Calculated properties

PBE+D3 predicts that the (100) surface of Cd2HgSSe2 (Imm2) (4.3 Å film) has an ionization energy of 5.7 eV.
rev-vdW-DF2 gives an ultrathin sheet of S3 Ti1 (No. 11) (thickness 1 layer) an ionization energy of 5.6 eV.
PBE0@PBE predicts that an ultrathin sheet of B2 C1 S1 (remark: doubtful) has an ionization energy of 5.8 eV.
HSE06@PBE predicts that a (100) slab of Ba1 F4 Sr1 (No. 31) (slab thickness = 4.0 Å) has an ionization energy of 9.6 eV.